Computed values

* scandium oxide Sc2O, (101) slab, with a thickness of about 12 Å: MS-B86bl work function 2.91 eV
* rhombohedral lanthanum yttrium sulfide LaYS2 (R-3m), (11-20)-oriented surface, t_film = 3.9 Å: r2SCAN meta-GGA mean distance to the nearest neighbour 2.650 Å, distance between the film's outermost nuclei 2.212 Å, shortest distance between two atoms 2.599 Å
* NaHg (Cmcm), (001) surface, 10.3 Å film: DFT-LDA work function 3.00 eV
* C15 Co2Ti (Fd-3m), In replacing Co, 1 of 16 replaced: r2SCAN meta-GGA density of states within about 0.4 eV of the Fermi level 1.047 states/eV per atom, spin polarisation near the Fermi level -31.67 %, net spin moment of the cell 14.18 μB, largest spin moment on one atom 1.544 μB
* tetragonal intermetallic Pt9Cu2Ga (P4/mmm), neutral Cu monovacancy, 48 atoms per supercell: r2SCAN meta-GGA density of states within about 0.4 eV of the Fermi level 0.769 states/eV per atom
* orthorhombic BCuSSe (I2_12_12_1), neutral S-on-B antisite, 32-site supercell, all Δμ = 0 relative to the elemental phases: HSE06 hybrid DFT (remark: doubtful: it includes the strain energy of another functional's geometry) formation energy 4.06 eV
* tetragonal intermetallic CaLa2Zn3 (P4/mmm), Li replacing Zn (next to 4 Ca and 4 La), 1 of 12 replaced: r2SCAN meta-GGA lattice constant a 3.740 Å, lattice constant c 11.21 Å, mean distance from the doped site to its 8 nearest neighbours 3.327 Å, change in volume per atom 0.695 %
* tetragonal magnesium mercury zinc selenide Mg2HgZnSe4 (I-42m): r2SCAN meta-GGA bulk modulus 53 GPa
* tetragonal barium iron rhodium phosphide BaFeRhP2 (I-4m2), neutral Rh-on-Fe antisite, 25-site supercell, all Δμ = 0 relative to the elemental phases: DFT (PBEsol) formation energy -0.49 eV
* tetragonal intermetallic Co4Pt3 (I4/mmm): MACE-MPA-0 (machine-learned potential) volume 13.2 Å³ per atom
* BaMoO4 (P21/m), (100) surface, 13.8 Å film: r2SCAN meta-GGA ionization energy 6.37 eV
* cubic strontium titanium tantalum oxide Sr2TiTaO6 (Fm-3m), neutral O monovacancy, 30 atoms per supercell: r2SCAN meta-GGA mean outward shift of the defect site's first shell of neighbours -0.013 Å, largest shift of a host atom 0.065 Å